First-principles data

| compound | system | method | remark | net Ru atom uptake per ALD cycle at 100 °C [atoms/nm²] | net Ru atom uptake per ALD cycle at 200 °C [atoms/nm²] |
|---|---|---|---|---|---|
| thermal ALD of Ru on Ru(0001) from alternating pulses of (η5-C5H5)Ru(CO)2(C2H5) and CH₃CH(CH₃)OH | doses: 10 Pa for 2 s then 100 Pa for 10 s, with 5 s purges | a mean-field microkinetic model on RPBE//rev-vdW-DF2 (worse than guessing on published processes) | this model missed its lab check; the model has no sink for the precursor's carbon, so any that stays limits growth; no growth of Ru, with solid C favoured; that may be false, as this functional puts deposition too far uphill; not yet steady | 0.012 | 0.00 |